## Li2CaMgBr4Cl2 (space group P1, no. 1), +2% strain applied along the [010] axis
DFT (r2SCAN) results
volume: 25.0 Å³ per atom

## HgZnSSe (space group Pmm2, no. 25)
DFT (PBEsol) results
volume: 23.7 Å³ per atom